Compound & System & Method & Remark & Intrinsic-atomic-orbital (IAO) charge of C (ground state) [e] \\
\hline
SiO2 on the polar faces of 4H-SiC (model 4) & C atom (bonded to 2 H at 1.08 to 1.09 Å and 2 C at 1.60 Å; bonded to the added H; 0.6 Å into the 4H-SiC from the interface at the Si face (0001) of 4H-SiC) at a regular C-C bond with added H (charge -1; 0.5 Å into the 4H-SiC from the interface at the Si face (0001) of 4H-SiC) in a stack & HSE06 hybrid DFT & one small model of the interface; the named bond stays whole, and another breaks & -0.30 \\